DFT results

According to ωB97M-V/SMD//B3LYP-D4, the aqueous cleavage of the Si-Si bond of Si(SiH3)(PH2)(OH)-SiH3 (a cluster model of silicon with phosphorus) by HF (3 further explicit waters, etchant at 1 mol/L, associative path) (remark: this method missed its lab check) has a Gibbs energy of the reactant complex relative to the separated reactants (25 °C) of 25.8 kJ/mol, a Gibbs energy of the first transition state relative to the separated reactants (Si-F forms and 2 H transfers, 25 °C) of 61.1 kJ/mol, a Gibbs energy of the intermediate relative to the separated reactants (adduct, 25 °C) of 48.2 kJ/mol, a Gibbs energy of the second transition state relative to the separated reactants (Si-Si breaks and 2 H transfers, 25 °C) of 92.8 kJ/mol and a Gibbs energy of the product complex relative to the separated reactants (25 °C) of -93.4 kJ/mol.

According to r2SCAN on r2SCAN+rVV10 geometries, an N atom (in N2; bonded to N) of reacted N2O (split into N2 (on Mo) and O (on Mo)) on Mo(110)-(2×1) with 0.5 ML of O in threefold hollow sites (coverage 0.89 per nm²) (remark: other products may be lower) has a Bader charge of N (ground state) of 0.33 e, a Bader charge of N (with the core hole, counting its charge) of -0.61 e and an adsorbate's gain of Bader electrons with the core hole (which overstates the charge transfer) of 1.05.

According to r2SCAN + transition-state theory with r2SCAN vibrations, orthorhombic Al2Ti in Cmmm (0.2 at.% excess Ti, with the a axis shorter than b) (remark: this method missed its lab check on diffusion in compounds; uses lower magnetic states in which it wasn't relaxed; a lower path may exist) has a Arrhenius activation energy at 300 °C of the net-transport (not tracer) diffusivity of whole formula units (along c) of 2.65 eV, a log10 of the net-transport (not tracer) diffusivity of whole formula units in cm²/s at 100 °C (along c) of -39.5, a log10 of the net-transport (not tracer) diffusivity of whole formula units in cm²/s at 300 °C (along c) of -27.0, a log10 of the net-transport (not tracer) diffusivity of whole formula units in cm²/s at 400 °C (along c) of -23.5, a prefactor of the net-transport (not tracer) diffusivity of whole formula units (along c) of 0.0002 cm²/s and an activation volume of the net-transport (not tracer) diffusivity of whole formula units (along c) of 0.87 atomic volumes.

According to DD-RSH-CAM, interstitial Pd (Pd_i) in wurtzite AlN (remark: a lower state may be missing; this method missed its lab check on levels) has a zero phonon line (electron capture at charge +1) of 3.93 eV, a relaxation energy (electron capture at charge +1) of 0.97 eV, a mean phonon energy (electron capture at charge +1) of 75 meV, a lower bound on the Huang Rhys factor (electron capture at charge +1) of 13.0, a classical barrier to nonradiative capture (electron capture at charge +1) of 2.25 eV and an emission peak if radiative (electron capture at charge +1) of 2.96 eV.

According to DD-PBE0 on HSE06 geometries, Sb substituting for Al (SbAl) in α-Al2O3 (charge -1, spin 1/2, about C3 symmetry, nucleus: O with 3 Al at 1.81 to 1.92 Å and 1 Sb at 2.08 Å, 2.08 Å from the atom with the most spin, mean of 3 alike) has an isotropic ¹⁷O hyperfine coupling a of 6.25 MHz, an axial ¹⁷O hyperfine coupling b (A∥ = a + 2b) of -3.91 MHz, a quadrupole coupling eQVzz/h of ¹⁷O of -2.23 MHz and a net spin on the atom (in its Voronoi cell) of 0.026 electrons.

According to PBE0-D3(BJ)/SMD//B3LYP-D4 with 12 explicit outer waters, [Hf(OH)4(H2O)2](aq) + H2O2(aq) = [Hf(HO2)(OH)3(H2O)2](aq) + H2O (ligand, in any protonation state: peroxide) (remark: not checked against measurements, and ωB97M-V/SMD's mean absolute error on binding constants is 1.8 log units) has a log10 of the equilibrium constant at 25 °C of 4.5.

According to RPBE + dilute-defect thermodynamics with r2SCAN vibrations, a Si-on-Zr antisite (SiZr) in orthorhombic Si2Zr in Cmcm (remark: not checked against measurements) has a log10 of the equilibrium concentration per lattice site at 400 °C (stoichiometric crystal) of -11.1, a log10 of the equilibrium concentration per lattice site at 400 °C (0.2 at.% excess Si) of -3.5 and a log10 of the equilibrium concentration per lattice site at 400 °C (0.2 at.% excess Zr) of -26.5.

At the PBEsol level, RhB in P63/mmc (remark: not checked against measurements) shows a Fermi surface area summed over both spins of 17.3 Å⁻², a mean Fermi velocity of 8.36 ×10⁵ m/s and a density of states at the Fermi level of 0.135 states/(eV atom).

At the PBEsol on HSE06 geometries level, Cr substituting for Ga (CrGa) in monoclinic GaInO4Zn in P2/m (Ga and Zn ordered in rows, charge +2, spin 1/2, about Cs symmetry, nucleus: Ga with 5 O at 1.86 to 2.10 Å, 3.33 Å from the atom with the most spin, mean of 2 alike) shows a quadrupole coupling eQVzz/h of ⁶⁹Ga of 24.9 MHz and a net spin on the atom (in its Voronoi cell) of 0.000 electrons.

According to rev-vdW-DF2//r2SCAN+rVV10, the reaction Al* + F* + Sn(acac)2(g) → Al(acac)* + SnF(acac)(g) at a top Al atom (originally bonded to 5 F) on α-AlF3(01-12), 5c site (1.92 nm² cell) (remark: not checked against measurements) has a reaction energy of the ligand's uptake of -1.29 eV.

According to PBE0-D3(BJ), the gas-phase reaction [SbI3]2 → 2 SbI3 (remark: not checked against measurements; the dimer is a loose pair) has a dissociation enthalpy at 298 K of 39.3 kJ/mol and a reaction entropy at 298 K and 1 bar of 172 J/(mol K).

According to r2SCAN+rVV10, the removal of one surface atom as AlH3(g) on initially bare RuAl(110), after adsorbing 16.0 H per nm² (1.00 nm² cell) (remark: not checked against measurements; an upper bound; r2SCAN+rVV10's magnetism here may be an artefact) has a removal energy (at the easiest site found, with any ligands taken from the surface) of 6.92 eV.